EtSH adsorbed on diamond(100)-(2×1), with one H on each dimer atom, undissociated, 0.99 molecules/nm²; RPBE-D3//r2SCAN+rVV10 (remark: not checked against measurements); E_ad (negative values indicate attraction to the surface) -0.32 eV